First-principles data

With WC, we obtain for PtNiTiSc3 (space group No. 51) (m/n superlattice, m = 2, n = 2) a density of states within about 0.4 eV of the Fermi level of 0.958 states/eV per atom. Calculations on LiCo2Ge (space group No. 225) with HSE (remark: doubtful: the average over energy may be far from the value at the Fermi level itself, and can even change the other way) yield a density of states within about 0.4 eV of the Fermi level of 0.252 states/eV per atom. Calculations on InBi (indium bismuthide) (space group No. 129) with HSE yield a density of states within about 0.4 eV of the Fermi level of 0.271 states/eV per atom. With r²SCAN, we obtain for Mo4Ta (space group No. 87) a density of states within about 0.4 eV of the Fermi level of 0.477 states/eV per atom.